revPBE gives substitutional Nb on the Ti site (14-fold site) in ordered TiGe₀.₅Si₁.₅ (P2/c) (25% Nb-doped) a density of states within about 0.4 eV of the Fermi energy of 0.300 states/eV per atom. PET-OMAD-S (machine-learned potential) gives NaScSTe (R3m) a heat of formation of -1.46 eV/atom.